Simulation summary

(010) URuB4 surface in Cmmm, No. 65, d_slab = 14.0 Å by DFT-PBEsol => work function φ 3.20 eV
(110) MgHfZrAg surface in P4mm, No. 99, d_slab = 6.7 Å by DFT-r2SCAN => work function φ 3.69 eV
Pt2NiCu3 in I41/amd, (001) surface, 22.0 Å film by DFT-r2SCAN => work function φ 5.26 eV
(100) KAgF3 surface in Pnma, No. 62, d_slab = 12.3 Å by DFT-HSE06 => work function φ 6.53 eV
PdAuIn in R-3m, (11-20) surface, 4.4 Å film by rev-vdW-DF2 => work function φ 4.64 eV
(100) ordered Ta0.875Nb0.125 surface in I4/mmm, No. 139, d_slab = 9.3 Å by DFT-HSE06 => work function φ 4.99 eV
(10-10) NiAgCu4 surface in P-3m1, No. 164, d_slab = 9.0 Å by HISS (remark: doubtful) => work function φ 4.28 eV
Ba6CaMg in I4/mmm, (100) surface, 15.9 Å film by HSE12s => work function φ 2.47 eV
(010) Y2IrNi surface in Amm2, No. 38, d_slab = 3.9 Å by DFT-HSE06 => work function φ 2.90 eV
(100) Ta2WMo8 surface in C2/m, No. 12, d_slab = 15.5 Å by DFT-PBEsol => work function φ 4.10 eV
MgLaPd2Ge2, slab model of the (10-10) surface, ~8 Å thick, indexed on the ordered crystal's axes, outermost Pd replaced by Pt by HISS+SOC (remark: doubtful) => work function φ 3.81 eV
(11-20) Mo2AlC surface in R3m, No. 160, d_slab = 7.5 Å by DFT-HSE06 => work function φ 3.83 eV
(001) Hf2TiNi2 surface in Immm, No. 71, d_slab = 12.6 Å by DFT-PBEsol => work function φ 3.29 eV
(001) LaYGe3 surface in Cmcm, No. 63, d_slab = 4.0 Å by DFT-HSE06 => work function φ 3.95 eV
In2CoNiSb2, slab model of the (11-20) surface, slab thickness ca. 9 Å, Miller indices {110} in the underlying cubic lattice, Au substitution at the outermost Co positions by WC => work function φ 4.24 eV
(110) NiB surface in Pnma, No. 62, d_slab = 7.8 Å by DFT-r2SCAN => work function φ 5.29 eV
(10-10) Zr3Pt2AuAl3 surface in P-62m, No. 189, d_slab = 17.7 Å by DFT-HSE06 => work function φ 3.60 eV
(001) ordered Zr0.5Ti0.5N surface in I41/amd, No. 141, d_slab = 6.6 Å by SCAN+rVV10 => work function φ 2.46 eV
(100) AuCu2Zn surface in I4/mmm, No. 139, d_slab = 3.8 Å by DFT-r2SCAN => work function φ 4.68 eV
Rh2Co, slab model of the (0001) surface, slab thickness ca. 13 Å, Miller indices {111} in the underlying cubic lattice, Ru substitution at the outermost Rh positions by DFT-r2SCAN => work function φ 5.29 eV
Mn2CoSb in F-43m, (110) surface, 8.3 Å film by SCAN+rVV10 (remark: doubtful) => work function φ 4.52 eV
(010) V2FePt3 surface in Cmmm, No. 65, d_slab = 5.7 Å by DFT-HSE06 (remark: not the ground state; doubtful) => work function φ 4.45 eV
(10-10) HfCuZn surface in P-62m, No. 189, d_slab = 5.8 Å by HSE12 => work function φ 3.77 eV
Mg2Si in Pnma, (001) surface, 16.0 Å film by DFT-HSE06 (remark: doubtful) => work function φ 3.68 eV